Computed values

When the ordered In0.6Ga0.4P0.4As0.6(010) surface (Cm, #8) (6.2 Å film) is calculated with HISS, the CBM depth below vacuum is 4.49 eV. When ordered Sn0.4Ge0.6S0.2Te0.8 (Cm, #8) is calculated with mBJ, the energy at which optical absorption first reaches 10 per micrometre is 1.227 eV, the reflectivity at 589 nm is 56.67 %, the n at 589 nm is 4.650, the extinction coefficient κ (λ = 589 nm) is 3.317, the n at 193 nm is 1.231 and the extinction coefficient κ (λ = 193 nm) is 1.843. We ran AM05 on MoNbHf2C4 (R3m, #160) (remark: doubtful: it includes the strain energy of another functional's geometry) and found that its formation energy from the elements is -0.67 eV/atom. We ran LDA on vacancy-ordered double perovskite Rb2SnBr6 (Fm-3m) and found that its V/N is 31.1 Å^3/atom. When substitutional Co on the Ni site (Co_Ni) in Al10NiMo (R-3, #148) (1 in 4) is calculated with HSE06, the ΔE_sub is 0.48 eV. When substitutional Nb on the Si site (Nb_Si) in Cr3Si-type trimolybdenum silicide (25% Nb) is calculated with HSE06, the D(E) averaged from about 0.4 eV below to about 0.4 eV above E_F is 0.431 states/eV per atom. We ran BLYP on BiYLa3Sb3 (Amm2, #38) and found that its D(E) averaged from about 0.4 eV below to about 0.4 eV above E_F is 0.171 states/eV per atom. We ran LDA on Ag3PtMg2O6 (C2/m, #12) (remark: doubtful: it includes the strain energy of another functional's geometry) and found that its formation energy from the elements is -1.44 eV/atom.